Calculated properties

formula & case & theory & result \\
\hline
zinc-blende CdS & interstitial C atom & DD-RSH-CAM & distance from the C atom to its nearest neighbour, S (charge +4) 1.71 Å; distance from the C atom to its nearest neighbour, S (charge +3) 1.74 Å; distance from the C atom to its nearest neighbour, S (charge +1) 1.59 Å; distance from the C atom to its nearest neighbour, S (charge 0) 1.66 Å \\
3R-MoS2 & interstitial C atom & r2SCAN+rVV10 & distance from the C atom to its nearest neighbour, S (charge 0) 1.63 Å \\